First-principles data

Crystal, Symmetry, Case, Method, Result
CoCl2, -, nanosheet, PW91, E_vac − E_VBM 6.3 eV
Si5C4Ge, Cm, +0.5% uniaxial strain along [100], DFT (PBEsol), cell volume per atom 12 Å3/atom